[r2SCAN+U] InFeZn₃O₆ (space group R3m, no. 160): magnetization allowing for noncollinear spins = 0.00 T, net moment per magnetic atom from an unconstrained noncollinear calculation = 0.00 μB
[r2SCAN+U] Fe₂CoBa₂O₇ (space group P4̄2₁m, no. 113): magnetization allowing for noncollinear spins = 0.17 T, net moment per magnetic atom from an unconstrained noncollinear calculation = 0.97 μB
[r2SCAN meta-GGA] L12-ordered IrMn₃: magnetization allowing for noncollinear spins = 0.00 T, ΔE = E(FM) − E(lowest order, noncollinear included) = 465 meV per magnetic atom
[r2SCAN meta-GGA] Fe₂Mn₅S₈ (space group P4̄2m, no. 111): magnetization allowing for noncollinear spins = 0.48 T, ΔE = E(FM) − E(lowest order, noncollinear included) = 311 meV per magnetic atom
[r2SCAN meta-GGA] tetragonal Mn2B (space group I4/mcm): magnetization allowing for noncollinear spins = 0.00 T, ΔE = E(FM) − E(lowest order, noncollinear included) = 365 meV per magnetic atom
[r2SCAN meta-GGA] TlMnScSe3 (space group R3m): magnetization allowing for noncollinear spins = 0.00 T, net moment per magnetic atom from an unconstrained noncollinear calculation = 0.00 μB
[DFT-LDA] NaMnGe (space group P4/nmm): magnetization allowing for noncollinear spins = 0.00 T, ΔE = E(FM) − E(lowest order, noncollinear included) = 53 meV per magnetic atom
[r2SCAN+U] WMn₃O₆ (space group R3, no. 146): magnetization allowing for noncollinear spins = 0.00 T, net moment per magnetic atom from an unconstrained noncollinear calculation = 0.00 μB